{"compound": "hydrogen-passivated Si(100)-2×1 surface with a single H on every dimer atom", "system": "B atom (bonded to 4 H, and to Si of the surface) of intact adsorbed BH3, 0.85 nm⁻² coverage", "method": "r2SCAN+rVV10", "shortest bond length B-H [Å]": 1.20, "longest bond length B-H [Å]": 1.31, "bond length B-Si (to the surface) [Å]": 2.24, "height above the adsorbate-free surface's top heavy atom [Å]": 1.7}
{"compound": "Ru(0001), with a quarter layer of O in hcp hollows (2×2)", "system": "B atom (in B2H5; bonded to 3 H and B, and to 2 Ru of the surface; one of 2 alike) of reacted B2H6 (split into B2H5 (on Ru) and H (on Ru)), coverage 0.99 per nm²", "method": "r2SCAN+rVV10", "remark": "other products may be lower", "shortest bond length B-H [Å]": 1.20, "longest bond length B-H [Å]": 1.35, "bond length B-B [Å]": 1.81, "shortest bond length B-Ru (to the surface) [Å]": 2.18, "longest bond length B-Ru (to the surface) [Å]": 2.32, "height above the adsorbate-free surface's top heavy atom [Å]": 0.7}
{"compound": "Mo(110) with half a monolayer of O adsorbed at three-fold hollows in a (2×1) pattern", "system": "B atom (in BH3; bonded to 3 H, and to O and Mo of the surface) of reacted B2H6 (split into B2H5 (on Mo and O) and H (on Mo)), 0.89 nm⁻² coverage", "method": "r2SCAN+rVV10", "remark": "other products may be lower", "shortest bond length B-H [Å]": 1.19, "longest bond length B-H [Å]": 1.31, "bond length B-O (to the surface) [Å]": 1.44, "bond length B-Mo (to the surface) [Å]": 2.59, "height above the adsorbate-free surface's top heavy atom [Å]": 1.3}